compound & space group & theory & result \\
\hline
YRuGa5 & P4/mmm, #123 & DFT-r2SCAN & interband ε2 (0.5 eV) 54; interband ε2 (0.75 eV) 34; interband ε2 (1 eV) 21; interband ε2 (1.25 eV) 25; interband ε2 (1.5 eV) 26; interband ε2 (2 eV) 17 \\
TaMnIr2 & P4/mmm & DFT-r2SCAN & elastic constant (C11) 342 GPa; elastic constant (C12) 151 GPa; elastic constant (C13) 217 GPa; elastic constant (C33) 434 GPa; elastic constant (C44) 145 GPa; elastic constant (C66) 149 GPa \\
ordered RbI0.125Br0.5Cl0.375 & R-3m, #166 & DFT-HSE06 & theoretical band gap with spin-orbit coupling 5.08 eV \\
K3Sb4O10(BO3) & P-1, #2 & DFT-r2SCAN & electrons per atom (filled shells, K 3p) 6.0; band centre from the valence band top (filled shells, K 3p) -11.41 eV; electrons per atom (filled shells, Sb 5s) 0.7; band centre from the valence band top (filled shells, Sb 5s) -8.17 eV; electrons per atom (filled shells, Sb 5p) 1.1; band centre from the valence band top (filled shells, Sb 5p) -4.68 eV \\
TaCoCuAl & F-43m, #216 & DFT-r2SCAN & cohesive energy with spin-orbit coupling 5.16 eV/atom \\
Ba2Ca2Sb2F & I4/mmm & r2SCAN+rVV10 & permittivity at 633 nm (ε1) 8.8; permittivity at 633 nm (ε2) 3.9 \\
Gd(HF)(BF4)2F & P21/m, #11 & DFT-r2SCAN & energy above hull 0.0 meV/atom; cohesive energy 5.22 eV/atom; density 3.81 g/cm³ \\
Ag3Mg2PtO6 & C2/m, #12 & DFT-r2SCAN & shear modulus 38.7 GPa; Young's modulus 105 GPa; Poisson ratio 0.36; density 7.35 g/cm³; hydrostatic bulk modulus 121 GPa; universal anisotropy index 4.4 \\
Fe3Co2 & I4/mmm, #139 & DFT-r2SCAN & resistivity times mean free path along worst axis 11.9 ×10⁻¹⁶ Ω m²; spin polarisation of current 78 % \\
Ta7Mo & Cmmm, #65 & DFT-r2SCAN & bulk modulus 210 GPa \\
LiPuBr3 & P21/m, #11 & r2SCAN+rVV10 & effective density of valence states at 300 K 1e+20 per cm³; distance to the next valence band of its spin 0.02 eV \\
SrTaO2N & Cc, #9 & DFT-r2SCAN & electron effective mass 0.75 electron masses \\